crystal & symmetry & case & theory & remark & result \\
\hline
Sc$_3$Ru$_2$IrAl$_3$ & P-62m & - & r2SCAN & - & unit-cell parameter a 6.731 angstrom; unit-cell parameter c 3.884 angstrom; crystallographic density D$_x$ 6.648 g/cm^3; ⟨d$_{NN}$⟩ 2.638 angstrom; separation of the closest pair of atoms 2.554 angstrom \\
Rb$_2$Al$_2$As$_2$O & P-1 & - & HSE06 & doubtful & effective mass of electrons 0.23 m_0 \\
NbFeNi2 & I4/mmm & (100) surface, 9.0 Å film & HSE06 & doubtful & vacuum work function 4.20 eV \\
SrMg$_3$Ag$_2$ & P6/mmm & neutral N$_\text{i}$, 36 atoms per supercell & r2SCAN & - & DOS within ~0.4 eV of E$_F$ 0.451 states/eV per atom \\